First-principles data

Ag4AuGa (Amm2); r²SCAN; colour CIELAB (L*) 92; colour CIELAB (a*) 0.00; colour CIELAB (b*) 4; colour CIELAB (C*) 4
CsRbFe2Se4 (C2); r²SCAN+rVV10; energy above hull 4 meV/atom; cohesive energy 3.73 eV/atom; density 4.40 g/cm³
Ba3Ag4In2 (C2/m); r²SCAN; interband ε2 (3 eV) 5.4; interband ε2 (5 eV) 4.5
Ba2Zn4Al3Sn (P-4m2); r²SCAN; permittivity at 633 nm (ε1) -3.7; permittivity at 633 nm (ε2) 22